An O atom (bonded to 2 Ga and 1 Zn; 3.63 Å from the defect) at an O vacancy holding one H (charge -1; as H on metal; the missing O was bonded to 2 In, 1 Ga and 1 Zn; nearest metals In at 1.9 Å, Ga at 1.9 Å, Zn at 2.0 Å, In at 2.7 Å and Ga at 3.6 Å) in a-InGaZnO4 cooled at a rate of 270 × 10¹² K/s was studied in DFT-r2SCAN (remark: not checked against measurements; a learned potential made the glass; it may ionize in a larger cell; metals trap two of the electrons, and in HSE06 such forms are almost never as stable as charge +1; without the cell's charged background, about 0.2 eV higher per unit of positive charge; with the core hole its sign may differ), where its initial-state O 1s binding-energy shift (relative to its element's mean in the defect-free film) equals 0.13 eV and its initial-state O 1s binding-energy shift (relative to the same atom without the defect) equals -0.13 eV.
Within r2SCAN ΔSCF on r2SCAN+rVV10 geometries, a C atom (in C5H16NSi2; bonded to 3 H and Si; one of 5 alike) of reacted SiMe3(NHSiMe3) (split into C5H16NSi2 (on Ru) and CH3 (on Ru)) on bare RuAl(110) (coverage 1.00 per nm²) (remark: not checked against measurements; other products may be lower) is found to have a core-level C 1s binding-energy shift (relative to C bonded to 3 H and Si in gaseous SiMe3(NHSiMe3), after adding the adsorbate-free surface's work function) of -0.64 eV, an initial-state part of the C 1s shift (relative to C bonded to 3 H and Si in gaseous SiMe3(NHSiMe3), after adding the adsorbate-free surface's work function) of 1.22 eV and a final-state (screening) part of the C 1s shift (relative to C bonded to 3 H and Si in gaseous SiMe3(NHSiMe3), after adding the adsorbate-free surface's work function) of -1.86 eV.